Simulation summary

When infinite-layer NdNiO₂ is calculated with r2SCAN+U, the mean atoms-in-molecules (AIM) charge on Nd is 2.09 e, the mean atoms-in-molecules (AIM) charge on Ni is 0.66 e and the mean atoms-in-molecules (AIM) charge on O is -1.37 e.
We ran r²SCAN on tetragonal Ag₂Au₂Sn (P4/mbm, tetragonal) and found that its main component Vzz of the EFG tensor at Ag is 5.04 ×10²¹ V/m², its EFG asymmetry (Ag) is 0.61, its main component Vzz of the EFG tensor at Sn is 9.92 ×10²¹ V/m² and its EFG asymmetry (Sn) is 0.00.
We ran r2SCAN+rVV10 on tetragonal HgInCl (I4/mmm, tetragonal) and found that its unscreened free-electron (Drude) plasma energy is 2.41 eV, its lowest unscreened intraband plasma energy over electric-field directions is 0.91 eV, its lowest-energy plasmon is 0.87 eV, its photon-energy span of the clear window above the plasmon is 0.66 eV, its fraction of incident sunlight absorbed by an opaque specimen is 63 % and its visible light transmittance of a 10 nm film is 34 %.
We ran r2SCAN shifted to the HSE06 gap on rhombohedral K₃Tl₃SnO₈ (R3̄m, rhombohedral) and found that its ordinary index no at 589 nm (E ⊥ c) is 2.13 and its n (E ∥ c, λ = 589 nm) is 1.96.
We ran r²SCAN on tetragonal Y₃Pd₂In (P4/mmm, tetragonal) and found that its ⟨ε2^inter⟩ (800–2500 nm) is 23.
We ran r²SCAN on orthorhombic V₄WCr₃ (Pmmm, orthorhombic) and found that its theoretical E_gap with SO coupling is 0.00 eV.
We ran r²SCAN on hexagonal Zr₆AgBi₂ (P6̄2m, hexagonal) and found that its main component Vzz of the EFG tensor at Ag is 3.87 ×10²¹ V/m², its EFG asymmetry (Ag) is 0.00, its main component Vzz of the EFG tensor at Bi is 9.17 ×10²¹ V/m², its EFG asymmetry (Bi) is 0.00, its modulus of the bismuth nuclear quadrupole coupling e²Qq/h is 93.6 MHz and its highest ν_NQR(Bi) is 15.6 MHz.
We ran r²SCAN on monoclinic Mg₂IrGe₂ (C2/m, monoclinic) and found that its reflectance at 450 nm is 46 %, its reflectance at 550 nm is 48 %, its reflectance at 633 nm is 53 % and its reflectance at 650 nm is 53 %.
When rhombohedral MgSc₂SnO₆ (R3, rhombohedral) is calculated with r²SCAN, the modulus of rigidity (G) is 83.7 GPa, the elastic modulus (E) is 216 GPa, the Poisson's ratio is 0.29, the volumetric mass density is 4.75 g/cm^3, the B is 170 GPa and the A^U is 0.11.
When monoclinic Ca₂Mg₃Pt₂Ga (Cm, monoclinic) is calculated with r²SCAN, the ε″ (interband, 0.5 eV) is 103, the ε″ (interband, 0.75 eV) is 55, the ε″ (interband, 1 eV) is 31, the ε″ (interband, 1.25 eV) is 21, the ε″ (interband, 1.5 eV) is 18 and the ε″ (interband, 2 eV) is 10.
When Cr2FeIr8 (C2/m) is calculated with r²SCAN, the N(EF) is 0.76 per eV per atom.
When hexagonal YAuAl (P6̄m2, hexagonal) is calculated with r²SCAN, the ε″ (interband, 3 eV) is 6.4 and the ε″ (interband, 5 eV) is 8.2.